Calculated properties

hexagonal La2O3 [P-3m1], Zn on La's site, charge 0, spin 1/2, about Cs symmetry, nucleus: La with 7 O at 2.32 to 2.84 Å, 5.28 Å from the atom with the most spin, mean of 2 alike; DD-PBE0 on HSE06 geometries (remark: a lower, rearranged state exists); site spin magnetisation (Voronoi-cell integration) 0.000 electrons
diamond cubic Si [Fd-3m], Se on Si's site next to interstitial F, charge 0, spin 1/2, about Cs symmetry, nucleus: Si with 3 Si at 2.34 to 2.35 Å and 1 Se at 2.42 Å, with the most spin, mean of 2 alike; PBEsol on HSE06 geometries (remark: probably depends on the cell's size; sensitive to the k-mesh); site spin magnetisation (Voronoi-cell integration) 0.051 electrons
HfZrO4 [Pc], Sc on Hf's site next to Si on Hf's site, polar orthorhombic phase, Hf and Zr in alternate (001) planes, charge 0, spin 1/2, about C1 symmetry, nucleus: Si with 6 O at 1.76 to 1.88 Å, part of the defect, 1.76 Å from the atom with the most spin; hybrid DFT (HSE06) (remark: a lower, rearranged state exists); site spin magnetisation (Voronoi-cell integration) -0.013 electrons; integrated s spin density inside the atomic PAW sphere -0.004 electrons; atomic p spin population ρp (PAW sphere) -0.008 electrons; d-projected spin magnetization within the atom's PAW sphere -0.002 electrons
hafnon (hafnium silicate), P(Si)-B(Si) complex, charge +1, spin 1/2, about Cs symmetry, nucleus: Hf with 8 O at 2.06 to 2.32 Å, 2.32 Å from the atom with the most spin; hybrid DFT (HSE06); site spin magnetisation (Voronoi-cell integration) -0.006 electrons; atomic p spin population ρp (PAW sphere) -0.001 electrons; d-projected spin magnetization within the atom's PAW sphere -0.006 electrons
zinc-blende gallium arsenide, W(i), charge +2, spin 1, about C3v symmetry, nucleus: W with 4 Ga at 2.56 to 2.69 Å and 6 As at 2.78 to 2.85 Å, part of the defect and with the most spin; hybrid DFT (HSE06); site spin magnetisation (Voronoi-cell integration) 1.446 electrons; integrated s spin density inside the atomic PAW sphere 0.089 electrons; atomic p spin population ρp (PAW sphere) 0.003 electrons; d-projected spin magnetization within the atom's PAW sphere 1.153 electrons
polar orthorhombic hafnium oxide [Pca21, no. 29], Ta(Hf)-Sr(Hf) complex, charge -2, spin 1/2, about C1 symmetry, nucleus: Hf with 7 O at 2.04 to 2.26 Å, 3.46 Å from the atom with the most spin; DD-PBE0 on HSE06 geometries (remark: the electron may be partly the host's own); site spin magnetisation (Voronoi-cell integration) 0.005 electrons
cubic indium phosphide [F-43m, no. 216], Pt(In), charge +1, spin 1, about Cs symmetry, nucleus: P with 1 Pt at 2.36 Å and 3 In at 2.60 to 2.61 Å, 2.36 Å from the atom with the most spin; hybrid DFT (HSE06) (remark: the ground state is unsure); site spin magnetisation (Voronoi-cell integration) 0.272 electrons; integrated s spin density inside the atomic PAW sphere 0.016 electrons; atomic p spin population ρp (PAW sphere) 0.129 electrons; d-projected spin magnetization within the atom's PAW sphere 0.004 electrons
beta-silicon nitride, Si(N)-Hf(Si) complex, charge 0, spin 1/2, on the N site with 3 Si at a mean 1.74 Å, about C1 symmetry, nucleus: Si with 4 N at 1.71 to 1.73 Å, 5.14 Å from the atom with the most spin; PBEsol on HSE06 geometries; site spin magnetisation (Voronoi-cell integration) 0.004 electrons
monoclinic ZrO2 [P21/c], Bi on Zr's site, charge 0, spin 1/2, about C1 symmetry, nucleus: Bi with 7 O at 2.13 to 2.43 Å, part of the defect and with the most spin; r2SCAN on HSE06 geometries (remark: this charge is never the stable one); site spin magnetisation (Voronoi-cell integration) 0.218 electrons
diamond-cubic germanium, H(i)-C(Ge) complex, at the measured lattice, charge 0, spin 1/2, about C3v symmetry, nucleus: Ge with 4 Ge at 2.44 to 2.45 Å, 5.98 Å from the atom with the most spin, mean of 3 alike; PBEsol on HSE06 geometries; site spin magnetisation (Voronoi-cell integration) 0.022 electrons
4H-silicon carbide, Be(C), 4H polytype, charge -1, spin 1/2, on the quasi-cubic site of C, about Cs symmetry, nucleus: Si with 4 C at 1.88 to 1.90 Å, 4.76 Å from the atom with the most spin, mean of 2 alike; hybrid DFT (HSE06); site spin magnetisation (Voronoi-cell integration) 0.013 electrons; atomic p spin population ρp (PAW sphere) 0.006 electrons; d-projected spin magnetization within the atom's PAW sphere 0.004 electrons
alpha-alumina, Si(Al)-Cl(O) complex, charge +1, spin 1/2, about C1 symmetry, nucleus: Si with 3 O at 1.68 to 1.73 Å and 1 Cl at 2.38 Å, part of the defect and with the most spin; r2SCAN on HSE06 geometries (remark: this charge is never the stable one); site spin magnetisation (Voronoi-cell integration) 0.524 electrons
zinc-blende SiGe [F-43m], Y on Si's site, an ordered alloy, charge 0, spin 1/2, about Cs symmetry, nucleus: Si with 4 Ge at 2.39 to 2.40 Å, 5.5 Å from the atom with the most spin, mean of 3 alike; r2SCAN on HSE06 geometries (remark: sensitive to the k-mesh); site spin magnetisation (Voronoi-cell integration) 0.029 electrons
C-type yttrium oxide, O(i)-H(i) complex, charge 0, spin 1/2, about C1 symmetry, nucleus: Y with 7 O at 2.25 to 2.38 Å, 2.26 Å from the atom with the most spin; hybrid DFT (HSE06) (remark: this charge is never the stable one); site spin magnetisation (Voronoi-cell integration) -0.008 electrons; integrated s spin density inside the atomic PAW sphere -0.002 electrons; atomic p spin population ρp (PAW sphere) -0.004 electrons; d-projected spin magnetization within the atom's PAW sphere -0.009 electrons; atomic f spin population ρf (PAW sphere) 0.001 electrons
rutile tin dioxide [P42/mnm, no. 136], N(O)-N(O) complex, charge -1, spin 1/2, about Cs symmetry, nucleus: Sn with 5 O at 2.04 to 2.09 Å and 1 N at 2.10 Å, 2.1 Å from the atom with the most spin; r2SCAN on HSE06 geometries; site spin magnetisation (Voronoi-cell integration) -0.006 electrons
ZrSiO4 [I41/amd], interstitial H, charge 0, spin 1/2, about C1 symmetry, nucleus: Zr with 8 O at 2.16 to 2.34 Å and 1 H at 2.53 Å, with the most spin; PBEsol on HSE06 geometries (remark: this charge is never the stable one); site spin magnetisation (Voronoi-cell integration) 0.501 electrons
quartz (silica) [P3221, no. 154], O(i)-S(O) complex, charge -1, spin 1/2, about C1 symmetry, nucleus: Si with 4 O at 1.64 to 1.77 Å and 1 S at 2.09 Å, 2.09 Å from the atom with the most spin; DD-PBE0 on HSE06 geometries (remark: this charge is never the stable one); site spin magnetisation (Voronoi-cell integration) -0.006 electrons